Simulation summary

## reaction Rh(acac)(cod)* → Rh(CH3C(O)CHC(CH2)O)(cod)* + H* on Rh(111) precovered with 10.2 Si per nm², 1.57 nm² cell, acac: acetylacetonate, cod: 1,5-cyclooctadiene
harmonic transition-state theory on r2SCAN+rVV10//rev-vdW-DF2 results
remark: the same calculation in rev-vdW-DF2 missed its lab check on clean surfaces' barriers; a bond is so stretched that an adsorbate may be little more than its pieces; an adsorbed state may be short-lived; the barrier may be far too high, as the path may not begin at the reactant's lowest pose; only an estimate, as no saddle converged; the slab's lower magnetic state isn't used; may be too fast, as any rise to the separated fragments isn't counted
lg(k_fwd/s⁻¹) at 200 °C: 0.3
lg(k_fwd/s⁻¹) at 300 °C: 2.4
lg(k_fwd/s⁻¹) at 400 °C: 3.8

## reaction RhCp(CO)2* → Rh(CO)2* + (Cp)* on Si-terminated MnP-type RhSi(011) (axes b < a < c)
harmonic transition-state theory on RPBE//rev-vdW-DF2 results
remark: the saddle is mainly another motion than the bond's breaking
lg(k_fwd/s⁻¹) at 200 °C: 6.4
lg(k_fwd/s⁻¹) at 300 °C: 7.4
lg(k_fwd/s⁻¹) at 400 °C: 8.1
log10 of the reverse reaction rate per site in s⁻¹ at unit coverages and 300 °C: -1.6
log10 of the probability of reaction per surface impingement from the gas at 300 °C: -7.4

## the reaction IrCl(CO)3* + SiH3* → Ir(CO)3* + SiH3Cl* on Si-terminated IrSi(011) (axes b < a < c)
harmonic transition-state theory on optB88-vdW//rev-vdW-DF2 results
remark: the same calculation in rev-vdW-DF2 missed its lab check on barriers; only an estimate, as no saddle converged; further bonds break past the saddle
log10 of the forward rate constant in s⁻¹ at 200 °C, per site at unit coverages: 2.6
log10 of the forward rate constant in s⁻¹ at 300 °C, per site at unit coverages: 4.3
log10 of the forward rate constant in s⁻¹ at 400 °C, per site at unit coverages: 5.5
log10 of the reverse reaction rate per site in s⁻¹ at unit coverages and 300 °C: 10.6

## Al(CH3)2(a) + MoOCl4(a) → Al(CH3)2Cl(a) + MoOCl3(a) on a Mo(110) surface
harmonic transition-state theory on optB88-vdW//rev-vdW-DF2 results
remark: the same calculation in rev-vdW-DF2 missed its lab check on barriers; the path may rise further; only an estimate, as no saddle converged; further bonds break past the saddle
log10 of the forward rate constant in s⁻¹ at 200 °C, per site at unit coverages: 9.0
log10 of the forward rate constant in s⁻¹ at 300 °C, per site at unit coverages: 9.5
log10 of the forward rate constant in s⁻¹ at 400 °C, per site at unit coverages: 9.9
log10 of the reverse reaction rate per site in s⁻¹ at unit coverages and 300 °C: 4.8

## CC(CF3)O* dissociation into CF3CO* and C* on Ir(211)
harmonic transition-state theory on RPBE//rev-vdW-DF2 results
lg(k_fwd/s⁻¹) at 200 °C: 4.1
lg(k_fwd/s⁻¹) at 300 °C: 5.7
lg(k_fwd/s⁻¹) at 400 °C: 6.8
log10 of the reverse reaction rate per site in s⁻¹ at unit coverages and 300 °C: 0.0

## the reaction Ru(C2H5)F4* → Ru(C2H4)F4* + H* on Ru(0001)
harmonic transition-state theory on rev-vdW-DF2 results
remark: this method missed its lab check on barriers
lg(k_fwd/s⁻¹) at 200 °C: 6.2
lg(k_fwd/s⁻¹) at 300 °C: 7.3
lg(k_fwd/s⁻¹) at 400 °C: 8.1
log10 of the reverse reaction rate per site in s⁻¹ at unit coverages and 300 °C: 4.5

## the reaction Cu(dmap)2* + O* → Cu(CH3N(CH3)CH2C(CH3)O)(dmap)* + OH* on Cu(111), dmap: 1-dimethylamino-2-propoxide
harmonic transition-state theory on optB88-vdW//rev-vdW-DF2 results
remark: the same calculation in rev-vdW-DF2 missed its lab check on barriers
log10 of the forward rate constant in s⁻¹ at 200 °C, per site at unit coverages: 5.9
log10 of the forward rate constant in s⁻¹ at 300 °C, per site at unit coverages: 7.2
log10 of the forward rate constant in s⁻¹ at 400 °C, per site at unit coverages: 8.2
log10 of the reverse reaction rate per site in s⁻¹ at unit coverages and 300 °C: 2.0

## the reaction iPr-dad* → 2 CH3CH(CH3)NCH* on Ni(111), iPr-dad: 1,4-diisopropyl-1,4-diazabutadiene
harmonic transition-state theory on optB88-vdW//rev-vdW-DF2 results
remark: the same calculation in rev-vdW-DF2 missed its lab check on barriers
lg(k_fwd/s⁻¹) at 200 °C: 8.2
lg(k_fwd/s⁻¹) at 300 °C: 9.1
lg(k_fwd/s⁻¹) at 400 °C: 9.7
log10 of the reverse reaction rate per site in s⁻¹ at unit coverages and 300 °C: 7.0
log10 of the probability of reaction per surface impingement from the gas at 300 °C: 0.0